First-principles data

HISS run on AgNiF2 in R-3m, (11-20)-oriented surface, 4.4 Å film finished: calculated VBM–CBM gap = 0.0 eV
DFT (LDA) run on Hf2TaMoSi2 in Pmn21 (remark: doubtful: it includes the strain energy of another functional's geometry) finished: E_form = -0.8 eV/atom
DFT-PBEsol run on TaZr3Si2 in Fmm2 finished: E_form = -0.8 eV/atom
hybrid DFT (HSE06) run on layered perovskite distrontium ruthenate, Sc(Sr), 1 in 10 finished: substitution energy E_sub = -1.6 eV